Calculated properties

Task: estimate the r²SCAN+rVV10 result for KLiTe [No. 129] (remark: without LO-TO splitting).
Answer: highest optical phonon frequency at Γ 337 cm⁻¹

Q: What does PBEsol give for EuZn2Ge2 [No. 129]?
A: The electrical resistivity along the a axis at 300 K is 18 μΩ·cm and the electrical resistivity along the c axis at 300 K is 220 μΩ·cm.

Task: estimate the r²SCAN+rVV10 result for C14H16N14Zn [C2/m].
Answer: ω_max 3273 cm⁻¹, centroid of the phonon DOS 1088 cm⁻¹, Debye temp. (from avg. phonon frequency) 2087 K, maximum phonon gap 891 cm⁻¹, zero-point vibrational energy (ZPVE) 202.4 meV atom⁻¹ and specific heat capacity at constant volume c_V (T = 298 K) 0.962 kJ/(kg K)

Q: What does r2SCAN give for 6H-Ba3CaIr2O9 [No. 15] (remark: may be too low, without LO-TO splitting)?
A: The ω_max is 781 cm⁻¹.